According to DFT-r2SCAN, Ir19Al18Si24 in I4/mmm has a formation energy of -0.66 eV/atom. At the a learned potential (on structures that it relaxed and DFT didn't) level, MgMnO3 ilmenite (ion: O, by: vacancy, directions: 1) shows a migration barrier for O by vacancies along the easiest path, by a learned potential of 1.33 eV. At the DFT-r2SCAN level, AlB in Cmcm shows a volume of 9.9 Å³/atom. At the DFT-r2SCAN level, Sc2ZnSbBr in R-3m (non-spin-polarized) shows a volume of 24.6 Å³/atom. According to r²SCAN+rVV10, InSnS2Cl in Pnma has a bulk modulus of 29 GPa. At the r²SCAN+rVV10 level, KGa2Ge in P4/nmm shows a mean surface energy of the equilibrium shape of 0.39 J/m², a share of the equilibrium shape on its main form of face of 57 %, a flatness of the equilibrium shape of 2.8, an elongation of the equilibrium shape of 1, a sphericity of the equilibrium shape of 0.76 and a formation energy of a 5 nm particle of -0.124 eV per atom. According to DFT-r2SCAN, the (100) surface of Ni7CuGe2Si2 in Pm (remark: on the Cu side of (100), with the saddle 0.26 eV below the gas) has a barrier to splitting gaseous H2 in r2SCAN of 0 eV. According to r²SCAN+U, La3Bi5O12 in P-1 has a magnetic moment of 0.00 μB/atom.